At the r²SCAN+rVV10 level, GeV2S5 in C222 shows a largest atomic moment of 1.59 μB and a magnetisation of 0.00 T.
According to r²SCAN+rVV10, Cr2GeTe3 in P21/m (remark: the magnetic order is undecided) has a largest atomic moment of 3.60 μB, a magnetisation of 0.18 T, a size of the spin polarisation at Fermi level of 38 % and a lead of parallel spins over the best other order of -4 meV per magnetic atom.
At the r²SCAN level, HoFe2SiC in Cmcm (remark: 4f moments left out) shows a largest atomic moment of 1.81 μB, a magnetisation of 0.00 T, a size of the spin polarisation at Fermi level of 0.00 % and a lead of parallel spins over the best other order of -112 meV per magnetic atom.
According to r²SCAN, Mo2CrNi3Si3 in Pnma has a largest atomic moment of 3.01 μB, a magnetisation of 0.00 T, a size of the spin polarisation at Fermi level of 0.00 % and a lead of parallel spins over the best other order of -136 meV per magnetic atom.
According to GGA-PBEsol, Pd2CoSb in Fm-3m (remark: the magnetic order is undecided) has a largest atomic moment of 1.57 μB, a magnetisation of 0.31 T, a size of the spin polarisation at Fermi level of 57 % and a lead of parallel spins over the best other order of 0.0 meV per magnetic atom.
At the r²SCAN level, A15 Ti3Pt (remark: the magnetic order is undecided) shows a largest atomic moment of 0.42 μB, a magnetisation of 0.09 T, a size of the spin polarisation at Fermi level of 3 % and a lead of parallel spins over the best other order of -8 meV per magnetic atom.
At the r²SCAN level, MnCu2 in C2/m shows a largest atomic moment of 3.66 μB, a magnetisation of 0.00 T, a size of the spin polarisation at Fermi level of 0.00 % and a lead of parallel spins over the best other order of -179.4 meV per magnetic atom.
According to r²SCAN, Ba3FeTiN4 in P21/m has a largest atomic moment of 2.72 μB, a magnetisation of 0.00 T and a lead of parallel spins over the best other order of -31 meV per magnetic atom.